Simulation summary

According to PBEsol + Landauer transport, bcc Mo asymmetric Σ27 35.4° (1 -4 1)/(-11 -4 5) grain boundary with interstitial O (site ranked 3 of 87 from the most stable by a learned potential, 0.79 solute atoms per nm²) (remark: the same calculation in r2SCAN missed its lab check on pure metals' clean boundaries) has a solute-induced increase in specific grain boundary resistance of 0.014 fΩ m², a specific resistance (resistance × area) of 0.922 fΩ m², a mean electron reflectivity seen from the (1 -4 1) grain of 54.1 %, a mean electron reflectivity seen from the (-11 -4 5) grain of 53.4 % and a conductance per area from the Landauer formula of 0.5827 ×10¹⁵ S/m².